First-principles data

Q: What does DFT (LDA) give for a nanosheet of I2Ni?
A: The magnetic moment is 0.7 μB/atom.